First-principles data

Cs2Rb2AgAuP2 (C2), +3.6% shear strain between [010] and [100]; PBEsol+D3(BJ); electron effective mass: 0.46 m0
cubic double perovskite ScPb2TaO6; r2SCAN+rVV10 (remark: doubtful: it includes the strain energy of another functional's geometry); ΔE_f: -2.69 eV atom⁻¹
Cd3MgS2Se2 (Cmmm), +1% uniaxial strain along [010]; MACE-MPA-0 (machine-learned potential); volume: 21.8 Å³ per atom
KAgHgS2 (C2/m), +3% biaxial strain in the (010) plane, other dimensions held; GW (G0W0 from HSE06); computed lowest direct bandgap: 1.489 eV